Q: What does r²SCAN give for the (10-10) surface of C14 YOs2 in P63/mmc (4.5 Å film)?
A: The average distance from each atom to its closest neighbor is 2.652 Å, the distance between the top and bottom atomic planes of the slab is 3.308 Å and the smallest interatomic separation is 2.320 Å.

Q: What does GGA-PBE give for the (001) surface of HfTiO4 in P2/c (10.2 Å film)?
A: The average distance from each atom to its closest neighbor is 1.951 Å, the distance between the top and bottom atomic planes of the slab is 8.671 Å and the smallest interatomic separation is 1.843 Å.

Q: What does GGA-PBEsol give for orthorhombic MgGeN2(100) in Pna21 (d_slab = 11.0 Å)?
A: The average distance from each atom to its closest neighbor is 1.867 Å, the distance between the top and bottom atomic planes of the slab is 9.366 Å and the smallest interatomic separation is 1.757 Å.

Task: estimate the rev-vdW-DF2 result for a sheet of FeGaCl6 in R3 (2 layers) (remark: doubtful: the run may have ended in a false, metastable or unconverged electronic or spin state).
Answer: average distance from each atom to its closest neighbor 2.279 Å, height difference Δz between the highest and lowest atoms 8.343 Å and average interlayer spacing 5.708 Å

Task: estimate the GGA-PBE result for Ga2AlP2Sb(11-20) in P3m1 (d_slab = 6.1 Å).
Answer: average distance from each atom to its closest neighbor 2.417 Å, distance between the top and bottom atomic planes of the slab 5.021 Å and smallest interatomic separation 2.335 Å

Q: What does r²SCAN give for the (110) surface plane of hawleyite (CdS) (d_slab = 10.3 Å)?
A: The average distance from each atom to its closest neighbor is 2.502 Å, the distance between the top and bottom atomic planes of the slab is 8.614 Å and the smallest interatomic separation is 2.464 Å.

Task: estimate the GGA-PBEsol result for a thin (110)-oriented layer of InAs (≈9 Å thick, As → Sb substitution at the outermost As sites).
Answer: average distance from each atom to its closest neighbor 2.652 Å, height difference Δz between the highest and lowest atoms 7.539 Å and nearest-neighbor distance between a substituted site and the rest of the film 2.766 Å

Q: What does GGA-PBEsol give for the (001) surface of Au3In in Pmmn (10.3 Å film)?
A: The average distance from each atom to its closest neighbor is 2.836 Å, the distance between the top and bottom atomic planes of the slab is 8.391 Å and the smallest interatomic separation is 2.816 Å.

Task: estimate the GGA-PBEsol result for Fe3Si(110) in Fm-3m (d_slab = 7.9 Å).
Answer: average distance from each atom to its closest neighbor 2.394 Å, distance between the top and bottom atomic planes of the slab 6.010 Å and smallest interatomic separation 2.383 Å

Task: estimate the GGA-PBE result for ilmenite-type ZnGeO3(11-20) in R-3 (d_slab = 5.0 Å).
Answer: average distance from each atom to its closest neighbor 1.880 Å, distance between the top and bottom atomic planes of the slab 4.287 Å and smallest interatomic separation 1.815 Å

Q: What does GGA-PBEsol give for BaZnAsF(100) in P4/nmm (d_slab = 6.3 Å)?
A: The average distance from each atom to its closest neighbor is 2.496 Å, the distance between the top and bottom atomic planes of the slab is 4.539 Å and the smallest interatomic separation is 2.411 Å.

Task: estimate the GGA-PBEsol result for Hf2Zr2CN3(11-20) in R3m (d_slab = 6.4 Å).
Answer: average distance from each atom to its closest neighbor 2.143 Å, distance between the top and bottom atomic planes of the slab 4.830 Å and smallest interatomic separation 2.107 Å

Q: What does GGA-PBE give for fcc Ag(111) (d_slab = 7.2 Å)?
A: The average distance from each atom to its closest neighbor is 2.910 Å, the distance between the top and bottom atomic planes of the slab is 4.734 Å and the smallest interatomic separation is 2.910 Å.

Task: estimate the GGA-PBE result for Sn2Si3CGe4(010) in Cm (d_slab = 5.8 Å).
Answer: average distance from each atom to its closest neighbor 2.278 Å, distance between the top and bottom atomic planes of the slab 5.307 Å and smallest interatomic separation 1.803 Å

Task: estimate the GGA-PBEsol result for B2 CaCd(110) in Pm-3m (d_slab = 10.7 Å).
Answer: average distance from each atom to its closest neighbor 3.186 Å, distance between the top and bottom atomic planes of the slab 8.260 Å and smallest interatomic separation 3.164 Å

Q: What does GGA-PBEsol give for the (110) surface of Ti2GeSi3 in C2221 (11.9 Å film)?
A: The average distance from each atom to its closest neighbor is 2.519 Å, the distance between the top and bottom atomic planes of the slab is 10.95 Å and the smallest interatomic separation is 2.475 Å.

Q: What does GGA-PBEsol give for the (100) surface of MoPtNi in Imm2 (5.4 Å film)?
A: The average distance from each atom to its closest neighbor is 2.494 Å, the distance between the top and bottom atomic planes of the slab is 3.878 Å and the smallest interatomic separation is 2.473 Å.

Task: estimate the GGA-PBE result for ordered W0.5Mo0.5C(10-10) in P-3m1 (d_slab = 10.1 Å).
Answer: average distance from each atom to its closest neighbor 2.154 Å, distance between the top and bottom atomic planes of the slab 8.761 Å and smallest interatomic separation 2.098 Å

Task: estimate the GGA-PBEsol result for ordered ZnS0.5Te0.5(11-20) in R3m (d_slab = 4.0 Å).
Answer: average distance from each atom to its closest neighbor 2.329 Å, distance between the top and bottom atomic planes of the slab 2.848 Å and smallest interatomic separation 2.247 Å

Q: What does PBE+D3(BJ) give for a two-dimensional (2D) nanosheet of NbWMo2S8 in Cm (2 monolayers)?
A: The average distance from each atom to its closest neighbor is 2.407 Å, the height difference Δz between the highest and lowest atoms is 9.059 Å and the average interlayer spacing is 5.896 Å.

Task: estimate the GGA-PBEsol result for the (100) surface of Ga5AsSb4 in I-4 (14.3 Å film).
Answer: average distance from each atom to its closest neighbor 2.592 Å, distance between the top and bottom atomic planes of the slab 13.30 Å and smallest interatomic separation 2.466 Å

Q: What does GGA-PBEsol give for WMo2(010) in Fmmm (d_slab = 11.1 Å)?
A: The average distance from each atom to its closest neighbor is 2.657 Å, the distance between the top and bottom atomic planes of the slab is 8.726 Å and the smallest interatomic separation is 2.639 Å.

Task: estimate the GGA-PBEsol result for the (100) surface of HfTiN in Pmn21 (4.7 Å film).
Answer: average distance from each atom to its closest neighbor 2.010 Å, distance between the top and bottom atomic planes of the slab 3.057 Å and smallest interatomic separation 1.924 Å

Q: What does GGA-PBEsol give for eta-Ta2N3(100) (d_slab = 8.2 Å)?
A: The average distance from each atom to its closest neighbor is 2.018 Å, the distance between the top and bottom atomic planes of the slab is 7.970 Å and the smallest interatomic separation is 1.922 Å.

Task: estimate the GGA-PBEsol result for ordered Cd0.5Hg0.5Te(11-20) in P3m1 (d_slab = 4.6 Å).
Answer: average distance from each atom to its closest neighbor 2.727 Å, distance between the top and bottom atomic planes of the slab 2.788 Å and smallest interatomic separation 2.722 Å

Task: estimate the GGA-PBE result for the (101) surface of PdPb2 in I4/mcm (6.8 Å film).
Answer: average distance from each atom to its closest neighbor 2.837 Å, distance between the top and bottom atomic planes of the slab 5.023 Å and smallest interatomic separation 2.786 Å

Q: What does GGA-PBE give for ZnGeN2(11-20) in R3m (d_slab = 4.8 Å)?
A: The average distance from each atom to its closest neighbor is 1.842 Å, the distance between the top and bottom atomic planes of the slab is 3.652 Å and the smallest interatomic separation is 1.756 Å.

Task: estimate the GGA-PBE result for NbSiAs(100) in P4/nmm (d_slab = 8.8 Å).
Answer: average distance from each atom to its closest neighbor 2.585 Å, distance between the top and bottom atomic planes of the slab 7.008 Å and smallest interatomic separation 2.452 Å

Task: estimate the GGA-PBEsol result for the (001) surface of HfNb2CN2 in Immm (14.1 Å film).
Answer: average distance from each atom to its closest neighbor 2.160 Å, distance between the top and bottom atomic planes of the slab 12.46 Å and smallest interatomic separation 2.065 Å

Q: What does GGA-PBEsol give for the (010) surface of CoB4 in Pnnm (10.6 Å film)?
A: The average distance from each atom to its closest neighbor is 1.757 Å, the distance between the top and bottom atomic planes of the slab is 9.913 Å and the smallest interatomic separation is 1.662 Å.

Task: estimate the GGA-PBEsol result for tetragonal WO3(100) in P4/ncc (d_slab = 13.2 Å).
Answer: average distance from each atom to its closest neighbor 1.793 Å, distance between the top and bottom atomic planes of the slab 13.17 Å and smallest interatomic separation 1.700 Å

Q: What does GGA-PBE give for 1H-CaAlSi(11-20) (d_slab = 8.4 Å)?
A: The average distance from each atom to its closest neighbor is 2.687 Å, the distance between the top and bottom atomic planes of the slab is 6.765 Å and the smallest interatomic separation is 2.419 Å.